First-principles data

Calculations on La2PdAs2 in No. 194 with r2SCAN+rVV10 yield a net spin moment of 0.00 μB/atom.